Formula	Space group	Case	Theory	Remark	Result
copper (Cu)	Fm3̄m	substitutional Si-Ti pair (both on Cu sites), supercell with 108 lattice sites	RPBE on rescaled r2SCAN geometries	the same calculation in r2SCAN missed its lab check on indium's pairs in Cu and Ag	maximum binding energy among the configurations examined (attraction positive) 0.137 eV
the product complex of the gas-phase reaction Ru(C2H5)Cp(CO)2 + Si(OH)3(Si(OH)3) → Ru(Si(OH)3)(C2H5)(CO)2 + Si(OH)3(cyclo[CHCHCHCHCH])	-	singlet; second reactant: a molecular model of an oxygen vacancy, which is an Si-Si bond; surface modeled: silica	PW6B95-D3(BJ)//ωB97X-D3(BJ)	not checked against measurements	298 K enthalpy referenced to the isolated reactants -18.2 kJ/mol
magnesium monoxide (MgO)	Fm3̄m	Ti–H defect pair (Ti_Mg–Hᵢ), charge 0, C3v symmetry, local vibrational mode: the 2nd highest of 2, 2-fold degenerate	r²SCAN	-	KE(defect H)/KE(mode) 0.96
sapphire (aluminium oxide)	-	Ge–Si defect pair (Ge_Al–Si_Al), charge -1, spin 1/2, about C3 symmetry, nucleus: Al with 6 O at 1.84 to 2.01 Å, 4.47 Å from the atom with the most spin, mean of 3 alike	DD-PBE0 on HSE06 geometries	this charge is never the stable one; the isotropic part lacks core polarization	²⁷Al Fermi contact coupling A_iso 4.74 MHz; ²⁷Al dipolar hyperfine coupling b (A∥ = a_iso + 2b) 0.55 MHz